First-principles data

SnCdPb₂Te₄ (R3m) was studied in DFT-r2SCAN, where its cell volume per atom equals 32.5 Å³/atom.
InTlCuAgS₄ (I-4) was studied in DFT-HSE06, where its calculated band-gap energy equals 0.61 eV.